Within PBE, BaPtIn2 (space group Cmcm) is found to have a density ρ of 8.47 g/cm³, a decomposition energy (negative if stable) of -36 meV atom⁻¹, a cohesive energy E_c of 3.66 eV/atom and a total DOS at the Fermi energy of 0.45 per eV per atom. chalcopyrite zinc germanium phosphide (space group I-42d) was studied in r2SCAN+rVV10, where its density ρ equals 4.21 g/cm³, its decomposition energy (negative if stable) equals -46 meV atom⁻¹ and its cohesive energy E_c equals 3.49 eV/atom. Measurements on ZnGeP2 (I-42d) find a density of 4.17 g/cm³ (chalcopyrite).